compound & space group & case & functional & remark & frequency of resonant phonon scattering [THz] \\
\hline
4H-SiC & P6$_{3}$mc, hexagonal & substitutional Ti impurity at the C site (TiC), 4H polytype, hexagonal (h) C site, charge +2, Ti relaxed off the site, like an interstitial beside a vacancy & HSE06 (partly with r²SCAN force constants) + T-matrix & not checked against measurements; the defect's scattering is probably a little low; a weak resonance can come from the cell's size; from a small supercell, whose images affect the defect strongly & 4.9 \\